When multilayer CO2Ti2 MXene is calculated with r2SCAN+rVV10, the density is 4.30 g/cm³, the formation energy with respect to competing phases is 154 meV per atom and the energy of cohesion is 6.94 eV atom⁻¹.
We ran r2SCAN+rVV10 on AuCsF6 (space group R-3, No. 148) and found that its density is 5.48 g/cm³, its formation energy with respect to competing phases is -154 meV per atom and its energy of cohesion is 2.99 eV atom⁻¹.
We ran r²SCAN on ScTiSe2 (space group P-3m1) and found that its density is 5.27 g/cm³, its energy of cohesion is 4.97 eV atom⁻¹ and its total DOS at the Fermi energy is 0.49 per eV per atom.
When S2Sc2Se (space group Fddd, No. 70) is calculated with r2SCAN+rVV10, the density is 3.52 g/cm³, the formation energy with respect to competing phases is 1 meV per atom and the energy of cohesion is 5.59 eV atom⁻¹.
When Mn2NiO6V (space group R-3, No. 148) is calculated with r2SCAN+rVV10, the density is 5.43 g/cm³, the formation energy with respect to competing phases is 24 meV per atom, the energy of cohesion is 5.50 eV atom⁻¹ and the total DOS at the Fermi energy is 0.09 per eV per atom.
We ran r2SCAN+rVV10 on BiGe3Te5Tl (space group R3m, No. 160) and found that its density is 7.09 g/cm³, its formation energy with respect to competing phases is 39 meV per atom and its energy of cohesion is 3.10 eV atom⁻¹.
When OsSiZr (space group Ima2, No. 46) is calculated with r²SCAN, the density is 10.78 g/cm³, the formation energy with respect to competing phases is -112 meV per atom, the energy of cohesion is 7.07 eV atom⁻¹ and the total DOS at the Fermi energy is 0.31 per eV per atom.
We ran r2SCAN+U on CoO5Si2 (space group Pc, No. 7) and found that its density is 2.99 g/cm³ and its formation energy with respect to competing phases is 17 meV per atom.
We ran r2SCAN+rVV10 on Ba3CuGe5 (space group P-62m, No. 189) and found that its density is 5.84 g/cm³, its energy of cohesion is 4.06 eV atom⁻¹ and its total DOS at the Fermi energy is 0.28 per eV per atom.
We ran r2SCAN+rVV10 on ZrCI (space group C2/m) and found that its density is 6.00 g/cm³, its formation energy with respect to competing phases is 147 meV per atom, its energy of cohesion is 5.87 eV atom⁻¹ and its total DOS at the Fermi energy is 0.25 per eV per atom.
When BaI4K2 (space group Cc, No. 9) is calculated with r2SCAN+rVV10, the density is 4.17 g/cm³, the formation energy with respect to competing phases is 3 meV per atom and the energy of cohesion is 3.27 eV atom⁻¹. In the lab, BaI4K2 (I-43d) shows a density of 4.12 g/cm³ (Eu-doped).
We ran r2SCAN+U on brannerite-type MgV2O6 (space group C2/m) and found that its density is 3.66 g/cm³ and its formation energy with respect to competing phases is -4 meV per atom.
When ErKTe2 (space group R-3m, No. 166) is calculated with r2SCAN+rVV10, the density is 5.56 g/cm³ and the formation energy with respect to competing phases is -156 meV per atom.
When CrMn2Te3 (space group P63/mcm, No. 193) is calculated with r2SCAN+rVV10, the density is 6.36 g/cm³, the energy of cohesion is 3.50 eV atom⁻¹ and the total DOS at the Fermi energy is 0.19 per eV per atom.
We ran r²SCAN on Hg2CoSe3 (space group P-4m2) and found that its density is 7.28 g/cm³, its formation energy with respect to competing phases is 27 meV per atom, its energy of cohesion is 2.46 eV atom⁻¹ and its total DOS at the Fermi energy is 0.00 per eV per atom.
When Al2Co5Mn3 (space group I4/m, No. 87) is calculated with r²SCAN, the density is 7.51 g/cm³, the energy of cohesion is 4.36 eV atom⁻¹ and the total DOS at the Fermi energy is 0.47 per eV per atom.
We ran PBE on BaCu2GaS4 (space group Ama2, No. 40) and found that its density is 4.25 g/cm³, its formation energy with respect to competing phases is -1 meV per atom, its energy of cohesion is 3.85 eV atom⁻¹ and its total DOS at the Fermi energy is 0.92 per eV per atom.
We ran PBE on GeSr2 (space group Fm-3m, No. 225) and found that its density is 3.63 g/cm³ and its energy of cohesion is 2.83 eV atom⁻¹.
When In3Ni5RhSn3 (space group Pmm2, No. 25) is calculated with r²SCAN, the density is 8.70 g/cm³, the energy of cohesion is 4.06 eV atom⁻¹ and the total DOS at the Fermi energy is 0.52 per eV per atom.
When AlCrF5 (space group Immm, No. 71) is calculated with r2SCAN+U+rVV10, the density is 3.48 g/cm³ and the formation energy with respect to competing phases is 37 meV per atom.
When rock-salt BiLu is calculated with r²SCAN, the density is 10.69 g/cm³, the formation energy with respect to competing phases is -310 meV per atom, the energy of cohesion is 4.22 eV atom⁻¹ and the total DOS at the Fermi energy is 0.11 per eV per atom.
When Co7Ge6Ti4 (space group Im-3m, No. 229) is calculated with r²SCAN, the density is 7.90 g/cm³ and the energy of cohesion is 4.84 eV atom⁻¹.
We ran r²SCAN on Na2Se3Si (space group C2/m, No. 12) and found that its density is 3.28 g/cm³, its formation energy with respect to competing phases is 51 meV per atom and its energy of cohesion is 3.37 eV atom⁻¹.
We ran PBE on Ag2CsS4V (space group I-42m, No. 121) and found that its density is 4.26 g/cm³, its formation energy with respect to competing phases is 79 meV per atom and its energy of cohesion is 3.56 eV atom⁻¹.